compound	system	method	remark	internuclear distance of the aluminum-oxygen bond [angstrom]	internuclear distance of the aluminum-carbon bond [angstrom]	interatomic distance of the Al-O bond (adsorbate to substrate) [angstrom]	height relative to the topmost heavy atom of the surface before adsorption [angstrom]
OH-covered 4H-SiC (0001) face (one OH per topmost silicon atom)	Al atom (bonded to O and 2 C, and to O of the surface) of intact adsorbed AlMe2(OiPr), coverage = 1.02/nm2	r²SCAN+rVV10	an idealized termination	1.79	1.96	1.93	1.9